Simulation summary

r²SCAN+rVV10 run on a single Al adatom at an A step (with a square microfacet) of Hf(0001) (remark: this method missed its lab check on barriers; the slab's magnetism may be an artefact) finished: hopping barrier along the step's foot = 0.568 eV, barrier for descending the step by a hop, from its upper edge = 1.108 eV, barrier for descending the step by exchange, from its upper edge = 0.505 eV
rev-vdW-DF2 run on clean anatase TiO2(101) surface, ordered monolayer of the thiol C6HF5S (R-SH → RS* + H*, R = pentafluorophenyl, H* on a surface anion), surface density 3.45 molecules per nm², 2 in each cell (remark: not checked against measurements) finished: reaction energy per molecule (from the uncoated surface and the gas, negative if favourable) = -0.94 eV, reaction energy per area (from the uncoated surface and the gas, negative if favourable) = -3.2 eV/nm²
r²SCAN ΔSCF on HSE06 geometries run on SiO2 on Si0.75Ge0.25(001) strained to Si, Si atom (bonded to 1 O at 1.68 Å, 2 Si at 2.34 to 2.46 Å and 1 Ge at 2.44 Å; 1.4 Å from the defect's centre; 0.9 Å into the amorphous SiO2 from the interface) at an O vacancy (charge 0; 1.8 Å into the amorphous SiO2 from the interface) in a stack (remark: atoms' shifts narrowly missed their lab check; one small model of the interface; the alloy is an ordered stand-in; the frozen core made Si's shifts 12% too large in test molecules; includes this model's interface dipole) finished: core-level Si 2p binding-energy shift (relative to the mean line inside the Si0.75Ge0.25 without the defect) = 1.15 eV
LAK ΔSCF on r²SCAN geometries run on amorphous InGaO_x (In/Ga = 1/1), In atom (with a share of the trapped electrons; neighbours O at 2.18, 2.22, 2.31, 2.40 and 2.51 Å; nearest metal Ga at 2.86 Å; 1.98 Å from the defect) at an O vacancy with one H 2.1 Å away (charge -1; as H on metal; the missing O was bonded to 2 In and 1 Ga; the metals nearest to the vacant site are Ga at 1.6 Å, In at 2.0 Å, In at 2.2 Å, In at 3.7 Å and Ga at 3.7 Å) (remark: not checked against measurements; a learned potential made the glass; it may ionize in a larger cell; metals trap two of the electrons, and in HSE06 such forms are almost never as stable as charge +1; without the cell's charged background, about 0.2 eV higher per unit of positive charge) finished: core-level In 3d binding-energy shift (relative to its element's mean in the defect-free film) = -0.23 eV
r²SCAN-D4/SMD//B3LYP-D4 run on Si–O scission in Si(OH)3-OH by HF(aq), plus 6 explicit H2O, etchant conc. 1 M, proceeding associatively (remark: this method missed its lab check; in ωB97M-V/SMD it lies below a neighboring minimum, so is no barrier from that side) finished: Gibbs energy of the second transition state relative to the separated reactants (H transfer, 25 °C) = 23.9 kJ/mol
BEEF-vdW on rescaled rev-vdW-DF2 geometries run on Mo in place of one Co atom 3.8 Å below the Co/Si-terminated CoSi2(110) surface (remark: the same calculation in rev-vdW-DF2 missed its lab check on pure metals; metastable, as the impurity lies lower away from the site) finished: substitution energy (Mo taken from solid Mo, Co returned to ferromagnetic solid Co) = 1.93 eV
PBE0-D3(BJ)//ωB97X-D3(BJ) run on gas-phase reaction of RhF6 with CH3C(O)OH to form Rh(CH3C(O)O)F5 by proton transfer and HF elimination (remark: the same calculation in ωB97M-V missed its lab check on activation energies) finished: activation enthalpy at 298 K (from separated reactants, quartet path) = 3.9 kJ/mol
RPBE on r²SCAN geometries run on an extra La atom in amorphous Ru46W28N26, relaxed from the largest voids, mean over sites (remark: not checked against measurements; a learned potential made the glass; an estimate, as the glass settled further at some sites) finished: solution energy (against bulk La) = -1.70 eV